Calculated properties

Al2Co7Fe11 (space group P-4m2, #115) was studied in r2SCAN, where its epitaxial strain on GaAs(001) (best simple symmetry-preserving lattice match) equals 0.0 %.
Within r2SCAN, Co3Fe4B2 (space group P4/mmm, #123) is found to have an epitaxial strain on GaAs(001) (best simple symmetry-preserving lattice match) of 2.1 %.
Mg6Zn2TeSe2S5 (space group P-4m2) was studied in r2SCAN, where its epitaxial strain on GaAs(001) (best simple symmetry-preserving lattice match) equals 2.1 %.
Within r2SCAN, tau-boride Al3Co20B6 is found to have an epitaxial strain on GaAs(001) (best simple symmetry-preserving lattice match) of 9.0 %.